Calculated properties

r2SCAN+rVV10 run on BaTiSe3 (P63/mmc) finished: volume per atom = 25.7 Å³/atom
DFT (r2SCAN) run on orthorhombic Y₆Ir₂In (Immm) finished: ΔHf = -0.68 eV/atom
DFT (r2SCAN) run on monoclinic Ti₈CuSn₂ (C2/m) finished: total DOS at the Fermi energy calculated with SOC = 0.63 per eV per atom
hybrid DFT (HSE06) run on triclinic C₆H₈N₁₀O₁₀ (P1̄) finished: calculated band-gap energy = 3.39 eV
DFT (r2SCAN) run on tetragonal Ca₂Pt₃InAl₄ (P4̄m2) finished: worst-axis ρ0λ = 27.2 ×10⁻¹⁶ Ω m²
r2SCAN+rVV10 run on Rb2PbMgCl6 (Fm-3m) finished: avg. Bader charge (Rb) = 0.90 e, avg. Bader charge (Pb) = 1.34 e, avg. Bader charge (Mg) = 1.74 e, avg. Bader charge (Cl) = -0.81 e
DFT (r2SCAN) run on YAsS (I4/mmm) finished: small-sphere absorption in water over the 400–700 nm range = 24 μm²/μm³, small-sphere absorption in water over the 700–1350 nm range = 3.8 μm²/μm³
DFT (r2SCAN) run on Ba2CaSn2 (C2/m), 119Sn Mössbauer spectrum finished: average Mössbauer isomer shift (IS) referenced to CaSnO₃ or SnO₂ = 1.92 mm/s